Computed values

We ran RPBE ΔSCF on r²SCAN+rVV10 geometries on a surface Pd atom (bonded to 9 Pd, and to C of the adsorbate; level with the adsorbate-free surface's top heavy atom; Pd-Pd 2.67 to 2.89 Å, Pd-adsorbate C 2.07 Å) beside intact adsorbed Ru(EtCp)2 on bare Pd(111) (coverage 0.95 per nm²) (remark: its lab check passed, but had no case like this; partly dissociated, with a bond stretched by over 18%) and found that its Pd 3d5/2 core-level binding energy relative to E<sub>F</sub> (calibrated against one experimental peak) is 335.73 eV and its Pd 3d5/2 binding energy shift relative to the substrate peak is 0.64 eV.